First-principles data

According to HSE, a substitutional platinum impurity at the zirconium site (Pt_Zr) in baddeleyite (zirconia) (total spin moment of 1 μB in the -1 charge state and 0 μB in the -2 charge state, with a metastable structure in the -1 charge state) (remark: one charge is never the lowest (negative U); such energies were too low in their lab check) has a vertical photoluminescence energy for electron capture at charge -1 of 1.98 eV and a vertical electron photoionization energy of the defect in charge state -2 of 4.04 eV.
At the PBEsol on r2SCAN geometries level, one Ir interstitial in organosilicate glass (SiCOH) with one CH3 per Si (lowest-energy site per supercell, averaged over supercells) (remark: not checked against measurements; the glass is a bond-switching model) shows a trap level Et − Ev (1+/0) of 2.31 eV and a trap level Et − Ev (0/1−) of 3.21 eV.
At the HSE06 (partly with r2SCAN force constants) + T-matrix and Boltzmann transport level, a substitutional manganese impurity at the gallium site (Mn_Ga) in rhombohedral indium gallium zinc oxide in R3m (ordered supercell, charge state 0, 4 unpaired spins, 1E+20 defects/cc, isotropic average) (remark: the same calculation in r2SCAN missed its lab check; leaves out scattering by the defect's spin or reorientation; the real, disordered material conducts heat much less well) shows a LTC at 300 K with the defect modelled solely by its mass difference ΔM of 24.5 W/mK and a LTC at 300 K with the defect modelled solely by changes in interatomic force constants of 23.8 W/mK.
According to r2SCAN+rVV10, a substrate-free Hf₀.₅Zr₀.₅O₂ film 8 cation layers thick, cut parallel to the (011) plane of the monoclinic P21/c crystal (Hf and Zr alternating plane by plane, 3 surface O swapped for 2 F apiece on each side of a cell of area 38 Å²) (remark: not checked against measurements) has a mean cation–anion bond length in cation layer 1 (numbered from the surface, average of the two faces) of 2.070 angstrom, a mean cation–anion bond length in cation layer 2 (numbered from the surface, average of the two faces) of 2.127 angstrom, a mean cation–anion bond length in cation layer 3 (numbered from the surface, average of the two faces) of 2.143 angstrom and a mean cation–anion bond length in cation layer 4 (numbered from the surface, average of the two faces) of 2.121 angstrom.
At the r²SCAN level, one impact of a neutral 25 eV Ar atom on hydroxylated α-cristobalite SiO₂(101) surface (4.9 ≡Si–OH per nm²) with HCl added at 2.5 per nm² (incident along the normal, on a line that passes 1.64 Å from O 0.3 Å below the top and 1.97 Å from H at the top, slab at 0 K, at the moment of the greatest force on the projectile) (remark: not checked against measurements; one trajectory, not a mean) shows an E_pot relative to the resting slab plus the isolated projectile of 13.55 eV.
At the HSE level, a substitutional zirconium impurity at the aluminum site complexed with a substitutional gallium impurity at the aluminum site (Zr_Al–Ga_Al) in alpha-alumina (energetically preferred configuration in each charge state) (remark: not checked against measurements) shows a lowest eigenvalue of the elastic dipole tensor in charge state +1, with the Fermi level at the VBM (positive for lattice expansion) of 20.8 eV, a median eigenvalue of Pij for q = +1 and EF = Ev (positive = lattice expansion) of 20.8 eV and an elastic dipole tensor, max. principal value (q = +1, EF at VBM, > 0 for expansion) of 23.0 eV.
According to DD-PBE0 on HSE06 geometries, Hf on Al's site next to Sc on Al's site in wurtzite AlN in P63mc (charge -1, spin 1, about Cs symmetry, nucleus: Al with 4 N at 1.80 to 1.91 Å, 3.2 Å from the atom with the most spin, mean of 2 alike) (remark: the isotropic part lacks core polarization) has an isotropic ²⁷Al HFCC of 13.3 MHz and an axial part b of the aluminum-27 hyperfine interaction (A∥ = A_iso + 2b) of 0.77 MHz.
According to RPBE//rev-vdW-DF2, the reaction CF2C(O)CHC(CF3)O* → CF3C(O)CHC(CF)O* + F* on Al/Cu-terminated θ-CuAl2(101) (remark: not checked against measurements) has an energy of reaction with all species adsorbed separately of -2.09 eV.
At the HSE level, an iridium interstitial (Irᵢ) in 4H-silicon carbide in P6₃mc (4H, charge state 0, S = 1/2, approximately C1 symmetry) shows a net spin magnetization summed over all C sites of 0.56 electrons, a net spin magnetization summed over all Ir sites of 0.26 electrons and a net spin magnetization summed over all Si sites of 0.19 electrons.
At the rev-vdW-DF2 level, atomic W adsorbed on Si-terminated tetragonal WSi2(112) precovered with 12.1 Si per nm² (1.24 nm² cell) (remark: this method missed its lab check on clean surfaces; the surface itself rearranges; the layer rearranges into a higher form than its reference, and a lower one may exist) shows a ΔEf (reference: W(s)) of 0.10 eV and a ΔE_ads relative to the clean surface (positive = weaker adsorption) of -1.35 eV.
At the LAK on r2SCAN geometries level, an O atom (bonded to 1 In, 1 Ga and 1 Zn; 2.68 Å from the defect) at an O vacancy (charge +2; the missing O was bonded to 1 In, 1 Ga and 1 Zn; nearest metals In at 2.1 Å, Zn at 2.3 Å, Ga at 2.6 Å, Ga at 3.7 Å and Ga at 3.9 Å) in a-InGaZnO (In:Ga:Zn = 1:2:1) (remark: such values missed their lab check; a learned potential made the glass) shows a ¹⁷O C_Q of 4.81 MHz.
At the LDA level, Hf₀.₅Zr₀.₅O₂ in the polar orthorhombic Pca2_1 phase (Hf₁₆Zr₁₆O₆₄ SQS supercell, one configuration, matched to the polar phase's (011) plane at +2% biaxial strain, own lowest-energy orientation) (remark: not checked against measurements) shows a shortest pseudocubic lattice parameter of 5.000 angstrom, an intermediate-length cell edge in the pseudocubic setting of 5.030 angstrom and a pseudocubic long-axis length of 5.302 angstrom.
According to r2SCAN+rVV10//rev-vdW-DF2, H₂/RuAl(100) (Al-terminated, Al precoverage 14.9 nm⁻²) (A = 1.07 nm²) (remark: the same calculation in rev-vdW-DF2 missed its lab check on clean surfaces; the layer is metastable) has a chemisorption or physisorption energy (negative if bound) of -0.06 eV and a ΔE_ads relative to the clean surface (positive = weaker adsorption) of -0.02 eV.
At the LC-ωPBE-D3(BJ)/SMD//B3LYP-D4 level, aqueous Si–N cleavage of the Si(OH)₂F-NHSiH₃ cluster model of SiN_x with water as the reactant and NH₃ as the promoter (extra explicit waters: 3, etchant: 1 M, mechanism: associative, path: alternative to the lowest found) (remark: this method missed its lab check; a structure keeps a stray imaginary mode; ωB97M-V's Si-N barriers are far below those from measured etch rates) shows a Δ‡G at 25 °C (greatest increase from the reactants or any preceding local minimum) of 42.5 kJ/mol.
According to LAK on r2SCAN geometries, an O atom (neighbours Zn at 1.93 Å (which has 2 O), Zn at 1.94 Å (4 O), Ga at 2.04 Å (4 O), Zn at 2.14 Å (4 O); 2.66 Å from the defect) at an O vacancy holding one H (charge 0; as H on metal; the missing O was bonded to 1 Ga and 3 Zn; nearest metals Ga at 2.0 Å, Zn at 2.0 Å, Zn at 2.5 Å, Zn at 2.5 Å and Zn at 2.8 Å) in a-Ga-Zn-O (cation ratio Ga:Zn = 1:2) (remark: not checked against measurements; a learned potential made the glass; this form is never the stable one in HSE06) has a ¹⁷O Fermi contact term of -25.4 MHz, a ¹⁷O hyperfine principal value (smallest in magnitude) of -16.8 MHz, an intermediate-magnitude ¹⁷O A-tensor principal component of -17.1 MHz and a ¹⁷O hyperfine principal value (largest in magnitude) of -42.2 MHz.
According to r²SCAN, ZnO in P63mc (wurtzite structure, under a constant hydrostatic tension of 2 GPa, in tension along [2-1-10], other stresses relaxed, stress and strain counted from the hydrostatic state) has a length of the most stretched Zn–O bond at 12.5% tensile strain of 2.030 angstrom, a length of the most stretched Zn–O bond at 15% tensile strain of 2.044 angstrom, a length of the most stretched Zn–O bond at 17.5% tensile strain of 2.056 angstrom, a length of the most stretched Zn–O bond at 18.2% tensile strain of 2.060 angstrom and a length of the most stretched Zn–O bond at 20% tensile strain of 2.060 angstrom.